| compound | space group | theory | B0 [GPa] |
|---|---|---|---|
| Co2Cu | P-3m1, no. 164 | MACE-MPA-0 (machine-learned potential) | 176 |